Pd3Bi [#51], P_Bi (site 2 of 2), 1 out of 8 by DFT-PBEsol → density of states within about 0.4 eV of the Fermi level 0.537 states/eV per atom
Ti7Co3 [#186] by MS-PBEl → density of states within about 0.4 eV of the Fermi level 1.194 states/eV per atom
Fe3Al4 [#12] by DFT-PBEsol → density of states within about 0.4 eV of the Fermi level 0.626 states/eV per atom, spin polarisation near the Fermi level -31.83 %, largest spin moment on one atom 1.933 μB
Pd2CuAl4 [#123], Ge_Al, 1 out of 16 by r²SCAN+SOC → density of states within about 0.4 eV of the Fermi level 0.276 states/eV per atom